DFT results

r²SCAN+U+rVV10 predicts that monoclinic Cs3Cu2MnCl8 (P21/m, #11) has a shortest Cu–Cl bond length of 2.16 angstrom, a shortest Mn–Cl bond length of 2.49 angstrom and a shortest Cs–Cl bond length of 3.27 angstrom.
r2SCAN predicts that La2Zr3Ge4 (P21/c) has a shortest Zr–Ge bond length of 2.76 angstrom and a shortest La–Ge bond length of 3.04 angstrom.